Simulation summary

Q: What does DFT (PBEsol) give for Cu₂CdGeSe₄ (copper cadmium germanium selenide) in P1, triclinic?
A: The calculated band-gap energy is 0.00 eV.
As measured, Cu2CdGeSe4 (α, stannite type, I-42m) has a band gap of 1.2 eV.

Task: estimate the DFT (PBEsol) result for MnCo₂Pd in P3m1, trigonal.
Answer: calculated band-gap energy 0.00 eV

Task: estimate the HSE06+D3 result for C₁₀H₁₀Cl₂HgN₆O₂ in P1̄, triclinic (at 0.5 GPa).
Answer: calculated band-gap energy 3.78 eV

Task: estimate the HSE06 hybrid DFT result for Mg₇Sn in Fm3̄m, cubic ((001)-plane biaxial strain: +2%).
Answer: calculated band-gap energy 0.00 eV

Task: estimate the HSE06 hybrid DFT result for MgCu2TiO4 in I-4.
Answer: calculated band-gap energy 1.96 eV

Task: estimate the rVV10 result for C₆H₁₀Br₂HgN₂S₄ in P1̄, triclinic (at 6 GPa).
Answer: calculated band-gap energy 2.24 eV

Task: estimate the r2SCAN0 result for Sn₂BiSbSe₅ in Cmc2₁, orthorhombic.
Answer: calculated band-gap energy 1.09 eV

Q: What does HSE06 hybrid DFT give for La₂Pt₈NiPd in P6/mmm, hexagonal ((101̄0)-plane biaxial strain: +2%)?
A: The calculated band-gap energy is 0.00 eV.

Task: estimate the r2SCAN+D3(BJ) result for Hf₃Se₄Te₂ in C2/m, monoclinic.
Answer: calculated band-gap energy 0.20 eV

Q: What does SCAN+rVV10 give for WMo2CrC4 in Amm2?
A: The calculated band-gap energy is 0.00 eV.

Task: estimate the PBEsol+D3(BJ) result for chalcopyrite AgGaS2 in I-42d.
Answer: calculated band-gap energy 0.97 eV
When it is measured, the band gap is 2.76 eV (298 K).

Q: What does r2SCAN meta-GGA give for NaGaAsH in P6₃mc, hexagonal?
A: The calculated band-gap energy is 1.81 eV.